Computed values

Calculations on C7H10O5 (space group P1) with r2SCAN+rVV10 (remark: doubtful) yield a lattice constant a of 5.028 Å and a lattice constant c of 7.272 Å.
Calculations on PdIr3GeSi3 (space group R3, rhombohedral) with PET-OMat-S (machine-learned potential) yield a shear modulus (Hill average) of 53.86 GPa, a Young's modulus (Hill average) of 148.4 GPa, an elastic constant C11 of 283.9 GPa, an elastic constant C12 of 160.0 GPa, an elastic constant C13 of 162.4 GPa and an elastic constant C33 of 280.8 GPa.